TiCaAs2 (space group R-3m) was studied in the relaxation of a second structure type (r2SCAN), where its DFT-calculated bandgap of the chalcopyrite phase equals 0.62 eV.